Simulation summary

According to DFT-PBE, Fe2Ni (P-3m1) has a density of states within about 0.2 eV of the Fermi level of 0.964 states/eV per atom, a mean Fermi velocity of 3.005 10⁵ m/s, a spin polarisation near the Fermi level of -63.06 %, a largest spin moment on one atom of 2.553 μB and an energy relative to the I4/mmm structure of 59.52 meV/atom. According to DFT-PBEsol, ZrCr<sub>3</sub>N<sub>4</sub> (Cmmm) (pressurized to 9 GPa) has a density of states within about 0.2 eV of the Fermi level of 0.623 states/eV per atom, a spin polarisation near the Fermi level of 49.51 % and a largest spin moment on one atom of 2.376 μB. According to DFT-PBE, Ba2TiVS6 (P-3m1) (remark: doubtful) has a density of states within about 0.2 eV of the Fermi level of 0.324 states/eV per atom. According to rVV10, Pt<sub>2</sub>Si<sub>3</sub>C<sub>3</sub>Sn<sub>2</sub> (P3m1) (+1.2% equibiaxial strain in (11-20)) has a density of states within about 0.2 eV of the Fermi level of 0.300 states/eV per atom, an energy relative to the unstrained cell of 3.526 meV/atom and a mean in-plane stress, positive in tension of 2.975 GPa. According to DFT (LDA), Mn<sub>2</sub>FeCo (Pmm2) (uniaxially strained by -1% along [001]) (remark: doubtful) has a density of states within about 0.2 eV of the Fermi level of 1.164 states/eV per atom and a mean Fermi velocity of 2.729 10⁵ m/s. According to DFT-PBEsol, CdMnTe<sub>2</sub> (P4/mmm) (remark: not the ground state) has a density of states within about 0.2 eV of the Fermi level of 0.339 states/eV per atom, a mean Fermi velocity of 5.777 10⁵ m/s, a spin polarisation near the Fermi level of 25.97 %, a largest spin moment on one atom of 4.224 μB and an energy relative to the Pmn21 structure of 64.59 meV/atom. At the DFT-r2SCAN level, CoCu (P-6m2) shows a density of states within about 0.2 eV of the Fermi level of 0.518 states/eV per atom, a mean Fermi velocity of 5.355 10⁵ m/s, a spin polarisation near the Fermi level of -44.85 % and a largest spin moment on one atom of 1.889 μB. At the RPBE level, TiTaCo<sub>6</sub> (P4/mmm) (uniaxially strained by +3.6% along [100], zero transverse strain) shows a density of states within about 0.2 eV of the Fermi level of 1.261 states/eV per atom, an energy relative to the unstrained cell of 14.04 meV/atom and a uniaxial stress, positive in tension of 10.55 GPa. According to DFT-PBEsol, TiCoNiSi<sub>6</sub> (P3m1) (uniaxially strained by -1% along [1-100]) (remark: doubtful: the average over energy may be far from the value at the Fermi level itself, and can even change the other way) has a density of states within about 0.2 eV of the Fermi level of 0.251 states/eV per atom. According to TPSS, GaSr<sub>2</sub>VO<sub>6</sub> (P4/mmm) (in the ScSr<sub>2</sub>VO<sub>6</sub> lattice) has a density of states within about 0.2 eV of the Fermi level of 0.092 states/eV per atom. According to DFT-r2SCAN, NbW2Mo2 (Cm) (+3.6% biaxial strain in the (001) plane) has a density of states within about 0.2 eV of the Fermi level of 0.445 states/eV per atom, an energy relative to the unstrained cell of 50.87 meV/atom and a mean in-plane stress, positive in tension of 14.04 GPa. At the DFT-PBE level, PtCu3 (Pm-3m) shows a density of states within about 0.2 eV of the Fermi level of 0.437 states/eV per atom. According to DFT (LDA), CoCu3 (R-3m) has a density of states within about 0.2 eV of the Fermi level of 0.697 states/eV per atom, a mean Fermi velocity of 4.214 10⁵ m/s, a spin polarisation near the Fermi level of -52.72 % and a largest spin moment on one atom of 1.523 μB. At the DFT-PBEsol level, NbWMo (P3m1) (-2% equibiaxial strain in (0001)) (remark: doubtful: the average over energy may be far from the value at the Fermi level itself, and can even change the other way) shows a density of states within about 0.2 eV of the Fermi level of 0.487 states/eV per atom. At the DFT-PBEsol level, AuCu2 (Fm-3m) shows a density of states within about 0.2 eV of the Fermi level of 0.287 states/eV per atom and a mean Fermi velocity of 8.749 10⁵ m/s. At the DFT-r2SCAN level, LaRhAs (I4<sub>1</sub>md) (uniaxially strained by +3% along [110]) shows a density of states within about 0.2 eV of the Fermi level of 0.542 states/eV per atom, an energy relative to the unstrained cell of 5.306 meV/atom and a uniaxial stress, positive in tension of 2.552 GPa. According to DFT-r2SCAN, Heusler VMn2Al (Fm-3m) (remark: doubtful) has a density of states within about 0.2 eV of the Fermi level of 0.925 states/eV per atom, a mean Fermi velocity of 2.445 10⁵ m/s, a spin polarisation near the Fermi level of -21.44 % and a largest spin moment on one atom of 2.322 μB. In experiments on it, the ordered moment is 1.5 μB (L21, for Mn, 298 K, neutron powder diffraction). According to DFT-PBEsol, PtPb<sub>2</sub> (I4/mcm) has a density of states within about 0.2 eV of the Fermi level of 0.543 states/eV per atom. At the DFT (LDA) level, ordered Ga<sub>0.25</sub>Al<sub>0.75</sub>As (P-3m1) (-3.6% equibiaxial strain in (11-20)) shows a density of states within about 0.2 eV of the Fermi level of 0.284 states/eV per atom. At the r2SCAN+SOC level, ThAl (Cmcm) shows a density of states within about 0.2 eV of the Fermi level of 0.960 states/eV per atom and a mean Fermi velocity of 3.493 10⁵ m/s. At the MS2 level, Hf<sub>4</sub>CrN<sub>5</sub> (I4/m) (-1% equibiaxial strain in (001)) (remark: doubtful: the cells may be in different spin or electronic states, so their differences needn't come from the stated change) shows a density of states within about 0.2 eV of the Fermi level of 0.349 states/eV per atom, a spin polarisation near the Fermi level of 6.11 % and a largest spin moment on one atom of 2.292 μB. At the rSCAN level, WC-type VN (remark: doubtful) shows a density of states within about 0.2 eV of the Fermi level of 0.125 states/eV per atom. According to DFT (LDA), MoReS<sub>4</sub> (P-6m2) has a density of states within about 0.2 eV of the Fermi level of 0.561 states/eV per atom. According to revPBE, B<sub>2</sub>AlP<sub>2</sub>N (P3m1) has a density of states within about 0.2 eV of the Fermi level of 0.250 states/eV per atom.